DFT results

We ran r²SCAN-D4/SMD//B3LYP-D4 on the aqueous wet-etch step in which water breaks the Ge-H bond of the germanium model cluster Ge(GeH3)2(OH)-H (+3 explicit H2O, pure H2O, direct, no adduct) (remark: this method missed its lab check; ωB97M-V's barriers for Ge and SiGe are far above those from measured etch rates) and found that its Gibbs energy barrier at 25 °C (largest rise from the reactants or any minimum reached first) is 134.7 kJ/mol and its log10 of the Eyring rate per bond in s⁻¹ (25 °C, in pure water) is -10.8. When the reaction Mg(hfac)* + Hhfac(g) → Mg(hfac)2* + H* (on O) at a top Mg atom (originally bonded to 5 O) on pristine MgO(100) surface (simulation cell with a 1.41 nm² cross-section parallel to the surface) is calculated with HSE06-D3(BJ)//r²SCAN+rVV10 (remark: not checked against measurements; a state may be metastable; crowded by its periodic images), the reaction energy of the ligand's uptake is -1.37 eV. When an O atom (bonded to 1 In and 2 Ga at 1.87 to 2.15 Å) in amorphous multicomponent oxide with In, Ga and Zn cations in a mole ratio of 5:1:3 (non-defective cell, melt-quench realization 4) is calculated with HSE06 on r²SCAN geometries (remark: such values missed their lab check; a learned potential made the glass), the quadrupole coupling C_Q of ¹⁷O is 4.96 MHz. We ran PBEsol ΔSCF on r²SCAN+rVV10 geometries on a surface Ti atom (bonded to 7 Si, and to N of the adsorbate; 0.2 Å above the adsorbate-free surface's top heavy atom) beside intact adsorbed SiMe3(NMe2) on pristine C54 TiSi2(001) (adsorbed at an areal density of 0.64/nm²) (remark: its lab check passed, but had no case like this; the thin slab distorts; the surface is metastable, as it has a lower form; a bond of the surface opens) and found that its core-level Ti 2p3/2 binding-energy shift (relative to the substrate's own line) is 0.73 eV. We ran HISS on an interstitial O2 molecule in amorphous In-Ga-Zn oxide (In:Ga:Zn = 1:4:1) (at a site beside a void where it rests at charge 0 as a triplet O2 molecule, with O bonded to Zn at 2.37 Å, and O bonded to Zn at 2.50 Å) (remark: a learned potential made the glass; not checked against measurements, and a related check on crystals missed; one site in one model) and found that its transition level below conduction band (0/-2) is 1.05 eV, its transition level below conduction band (0/-1) is 1.42 eV and its transition level below conduction band (-1/-2) is 0.68 eV. When a Ga atom (bonded to 4 O at 1.80 to 1.88 Å) (the lower in coupling of 2 such) in InGaZnO4 (amorphous, low density, 4.75 g/cm³) (non-defective cell, melt-quench realization 4) is calculated with r²SCAN with semicore states (remark: such values missed their lab check; a learned potential made the glass), the quadrupole coupling C_Q of ⁷¹Ga is -19.6 MHz. When CH3NH(ads) → CH3(ads) + NH(ads) on NiSi(010) (Ni–Si termination, axis order b < a < c) is calculated with harmonic transition-state theory on optB88-vdW//rev-vdW-DF2 (remark: the same calculation in rev-vdW-DF2 missed its lab check on barriers), the log10 of the forward rate constant in s⁻¹ (200 °C) is -5.5, the log10 of the forward rate constant in s⁻¹ (300 °C) is -2.2, the log10 of the forward rate constant in s⁻¹ (400 °C) is 0.1 and the log10 of the backward rate constant in s⁻¹ (300 °C, per site at unit coverages) is -10.7. When the initial uptake of tricarbonyl(trimethylenemethane)ruthenium after the inhibitor pyrrole (100 Pa; a full layer wherever it stays) on bare TiN(100) versus amorphous Si3N4 with 4.3 NH2 and 4.3 NH per nm² (precursor at 10 Pa) is calculated with transition-state theory on optB88-vdW//r²SCAN+rVV10 (no better than guessing on published processes) (remark: r2SCAN+rVV10 missed its lab check on sticking probabilities; first steps on ideal surfaces, not a film's selectivity; one patch of a glass that a learned potential made; the limits are for a further step that takes 1 s or no time; the slab has a lower form; this approach missed its lab check on selectivity; uptake on Si3N4 is rough; uptake on TiN(100) is rough), the lower limit of log10 of the uptake rate on TiN(100) over that on Si3N4 (150 °C) is -15.7, the lower limit of log10 of the uptake rate on TiN(100) over that on Si3N4 (250 °C) is -13.9, the lower limit of log10 of the uptake rate on TiN(100) over that on Si3N4 (350 °C) is -12.0, the upper limit of log10 of the uptake rate on TiN(100) over that on Si3N4 (150 °C) is -4.6, the upper limit of log10 of the uptake rate on TiN(100) over that on Si3N4 (250 °C) is -2.7 and the upper limit of log10 of the uptake rate on TiN(100) over that on Si3N4 (350 °C) is -2.6. We ran ωB97M-V//r²SCAN+rVV10 on the reaction O-H* + Ru(EtCp)(NC4H4) → O-Ru(EtCp)* + pyrrole (Ru(EtCp)(NC4H4) = (ethylcyclopentadienyl)(pyrrolyl)ruthenium) at a full inhibitor layer of acetic acid (bound by AcOH + OH* → C2H3O2* + H2O; 0.7 per nm²) on methylated amorphous SiO2 (a model of SiOCH), with 2.8 Si-CH3 and 1.4 OH per nm² (1.45 nm² cell) (remark: not checked against measurements; one patch of a glass that a learned potential made; the slab may have a lower form) and found that its reaction energy (from the separated reactants to the adsorbed products) is 0.57 eV and its reaction energy (from the separated reactants to the separated products) is 1.43 eV. When Sn4As3 in R-3m, rhombohedral (structure optimized with r2SCAN) is calculated with r²SCAN + Boltzmann transport with a constant mean free path (remark: this method missed its lab check; without dispersion, so weakly bound layers or chains may lie too far apart; the mean Hall coefficient's sign depends on the scattering that is assumed), the ordinary weak-field Hall coefficient at 295 K (negative if electron-like) (field along a) is 2.90 ×10⁻¹⁰ m³/C, the ordinary weak-field Hall coefficient at 295 K (negative if electron-like) (field along c) is 2.93 ×10⁻¹⁰ m³/C and the ordinary weak-field Hall coefficient at 295 K (negative if electron-like) (averaged over directions) is 2.91 ×10⁻¹⁰ m³/C. We ran optB88-vdW on rev-vdW-DF2 geometries on an ordered monolayer of the alcohol C4H10O (R-OH → RO* + ½ H2, R = butyl) on clean Ru(0001) (4.54 molecules/nm², 2 per cell) (remark: not checked against measurements; noisy by about 0.05 eV) and found that its work function of the uncoated surface is 5.32 eV. When the reaction Ti(C6H6)2(g) + Al(C2H5)3(g) → TiAl(s) + 3/2 C6H6(g) + 9/2 C2H4(g) is calculated with CCSD(T) with measured sublimation enthalpies and rev-vdW-DF2's formation energy of the solid, the reaction enthalpy at 298 K is 2.01 eV. When the reaction Ru(EtCp)2 → C14H17Ru* + H* (by C-H scission, on the surface's metal atoms; Ru(EtCp)2 = bis(ethylcyclopentadienyl)ruthenium) at a full inhibitor layer of 1,3-dimethylimidazol-2-ylidene (bound by IMe → C5H7N2* + ½ H2; 3.4 per nm²) on pristine TiN(100) (cell footprint 1.78 nm²) is calculated with rev-vdW-DF2//r²SCAN+rVV10 (remark: not checked against measurements; other bonds change too), the reaction energy (from the separated reactants to the adsorbed products) is 0.52 eV. When the reaction [C2H5O]* + HfCl4 → Cl* + [C2H5O]HfCl3* at a full inhibitor layer of ethanol (bound by EtOH + OH* → C2H5O* + H2O; 4.5 per nm²) on hydroxylated monoclinic ZrO2(-111) facet bearing 4.5 bridging OH groups per square nanometer (cell footprint 1.33 nm²) is calculated with rev-vdW-DF2//r²SCAN+rVV10 (remark: not checked against measurements; from a constrained structure, not a true saddle), the transition-state energy (relative to the separated reactants) is -0.25 eV. We ran DFT (PBEsol) on Cu_{C} in cubic diamond (C) (q = -1, 2 unpaired spins) (remark: rough, as its spin state depends on the k-points) and found that its distance from Cu to C (the nearest C) is 1.76 Å, its stretching force constant between Cu and C (the nearest C) is 24.5 eV/Å², its distance from Cu to C (the 2nd to 4th nearest C) is 1.78 Å and its stretching force constant between Cu and C (the 2nd to 4th nearest C) is 19.7 eV/Å². We ran PBE0-D3(BJ)/SMD//B3LYP-D4 on the reaction in which H2O2 oxidizes the Si-Si bond of the silicon model cluster Si(SiH3)2(OH)-SiH3 in water (no further explicit waters, etchant at 1 mol/L, one-step oxidation) (remark: this method missed its lab check) and found that its Gibbs energy of the reactant complex relative to the separated reactants (25 °C) is 19.4 kJ/mol and its Gibbs energy of the product complex relative to the separated reactants (25 °C) is -486.4 kJ/mol.